15R-zinc sulphide, +1.6% biaxial strain in the (0001) plane, other dimensions held; DFT-PBEsol; E(ε) − E(0) 5.535 meV per atom; mean in-plane stress σ∥ (positive = tensile) 2.786 GPa
monoclinic CaH4O2BrCl (space group #8); DFT-PBEsol; V/N 17.5 Å³/atom
SnSi3Ge4 (space group Pm); DFT-HSE06; calculated lowest direct bandgap 1.009 eV
SiS (space group Cmc21), +3% biaxial strain in the (010) plane; HSE06+D3(BJ); lowest optical phonon frequency at Γ (imaginary shown as negative) 33.06 cm⁻¹
trigonal WVP2 (space group #164); DFT-PBEsol; average DOS within approximately ±0.4 eV of the Fermi level 0.423 states/eV per atom
monoclinic B4N3P (space group #8); PBEsol on HSE06 bands + SOC; electron mobility averaged over all directions at 300 K 543.0 cm²/(V s); directionally averaged hole mobility at 300 K 391.0 cm²/(V s)
orthorhombic CdMg2CaO4 (space group #65); DFT-r2SCAN; average electron effective mass 0.32 m_0
monoclinic Zn4Au4AgMgBa2 (space group #12); DFT-r2SCAN; V/N 22.3 Å³/atom